DFT results

Task: estimate the r2SCAN meta-GGA result for W [Im-3m] (in shear on (001) along [100], other stresses relaxed).
Answer: length of the most stretched W–W bond at 17.5% shear strain 2.925 angstrom, length of the most stretched W–W bond at 21% shear strain 2.965 angstrom, length of the most stretched W–W bond at 23.7% shear strain 2.997 angstrom, length of the most stretched W–W bond at 24.5% shear strain 3.006 angstrom, length of the most stretched W–W bond at 25.4% shear strain 3.017 angstrom and length of the most stretched W–W bond at 26.2% shear strain 3.029 angstrom